[RPBE on r²SCAN+rVV10 geometries] single Cu adatom on freestanding graphene with a four-atom hole (one C and its three neighbours) passivated by one H per rim atom (6 rim atoms) (remark: not checked against measurements): cross-layer diffusion barrier starting at the landing site = 0.97 eV
[RPBE on r²SCAN+rVV10 geometries] one Ir atom on free-standing monolayer 1H-MoS2 with one S vacancy in the top face, under 6% biaxial tensile strain (remark: not checked against measurements): top-to-bottom penetration barrier (Eb) from the as-landed adsorbed state = 1.53 eV, permeation barrier through the sheet from the lower side, relative to the adsorption site where the atom lands = 0.87 eV
[rev-vdW-DF2 on r²SCAN+rVV10 geometries] single Ag atom on unsupported pristine monolayer hexagonal BN at 4% equibiaxial tensile strain (remark: not checked against measurements): cross-layer diffusion barrier starting at the landing site = 7.69 eV
[RPBE on r²SCAN+rVV10 geometries] single Ga atom on free-standing monolayer 1H-MoS2 with one S of the top layer substituted by O (remark: not checked against measurements): top-to-bottom penetration barrier (Eb) from the as-landed adsorbed state = 5.32 eV, permeation barrier through the sheet from the lower side, relative to the adsorption site where the atom lands = 5.07 eV
[RPBE on r²SCAN+rVV10 geometries] Fe/1H-WSe2 free-standing monolayer with two adjacent top-face Se monovacancies (one Fe atom) (remark: not checked against measurements): top-to-bottom penetration barrier (Eb) from the as-landed adsorbed state = 2.68 eV, permeation barrier through the sheet from the lower side, relative to the adsorption site where the atom lands = 0.31 eV
[HSE06+rVV10 on r²SCAN+rVV10 geometries] Au adatom on freestanding h-BN monolayer with one B vacancy and 3 O substituents on its rim (remark: not checked against measurements): cross-layer diffusion barrier starting at the landing site = 3.49 eV
[r²SCAN+rVV10] Ag/1T-HfS2 monolayer with one upper-face S monovacancy (one Ag atom, no substrate) (remark: not checked against measurements): top-to-bottom penetration barrier (Eb) from the as-landed adsorbed state = 3.20 eV, permeation barrier through the sheet from the lower side, relative to the adsorption site where the atom lands = 1.08 eV
[HSE06+rVV10 on r²SCAN+rVV10 geometries] one In atom on free-standing graphene with a divacancy whose 4 rim atoms each carry one H (remark: not checked against measurements): cross-layer diffusion barrier starting at the landing site = 3.43 eV
[rev-vdW-DF2 on r²SCAN+rVV10 geometries] single Nb atom on freestanding graphene with a double vacancy (remark: not checked against measurements; leaving the opening costs more): cross-layer diffusion barrier starting at the landing site = 2.30 eV
[RPBE on r²SCAN+rVV10 geometries] Co/1T-ZrS2 monolayer with one upper-face S monovacancy (one Co atom, no substrate) (remark: not checked against measurements; assumes that the spin changes freely): top-to-bottom penetration barrier (Eb) from the as-landed adsorbed state = 1.22 eV, permeation barrier through the sheet from the lower side, relative to the adsorption site where the atom lands = 2.44 eV
[HSE06+rVV10 on r²SCAN+rVV10 geometries] single Rh atom on freestanding graphene with a divacancy whose 4 edge carbons each bind a single H (remark: not checked against measurements; a trap on the path costs more to leave; leaving the opening costs more): cross-layer diffusion barrier starting at the landing site = 0.61 eV
[r²SCAN+rVV10 on rev-vdW-DF2 geometries] one Bi atom on a free-standing 1H-NbS2 monolayer with a top-bottom S vacancy pair at the closest possible separation (remark: not checked against measurements; noisy, as this method makes the sheet falsely magnetic): cross-layer diffusion barrier starting at the landing site = 1.98 eV
[rev-vdW-DF2 on r²SCAN+rVV10 geometries] isolated Ca atom on substrate-free 1H-MoS2 single layer with two side-by-side through-thickness S divacancies (remark: not checked against measurements; assumes that the spin changes freely): cross-layer diffusion barrier starting at the landing site = 3.86 eV
[RPBE-D3(0) on r²SCAN+rVV10 geometries] one F atom on free-standing monolayer h-BN with a four-atom hole (one N and its three neighbours) whose 6 rim atoms are replaced by O (remark: r2SCAN+rVV10 missed the one such barrier measured; partly strain, at r2SCAN+rVV10's lattice constant): barrier height for translocation through the sheet starting from where it lands = 1.90 eV, ETS for permeation (relative to the free atom) = 0.00 eV, energy relative to ½ F2 (at the transition state for passing through) = 0.97 eV, energy relative to an adatom on the pristine sheet (at the transition state for passing through) = 1.79 eV
[rev-vdW-DF2 on r²SCAN+rVV10 geometries] P/h-BN (one atom on a free-standing monolayer with a single N vacancy), the relaxed defect's two sides differ, and one is called the upper (remark: r2SCAN+rVV10 missed the one such barrier measured; only between two bound sites, not for getting free; leaving the opening costs more; partly strain, at r2SCAN+rVV10's lattice constant): barrier to pass through the sheet from where it lands (from above) = 2.31 eV, barrier to pass through the sheet from where it lands (from below) = 2.31 eV
[HSE06+rVV10 on r²SCAN+rVV10 geometries] single Cd atom on freestanding graphene with a double vacancy (remark: not checked against measurements; a trap on the path costs more to leave): cross-layer diffusion barrier starting at the landing site = 1.16 eV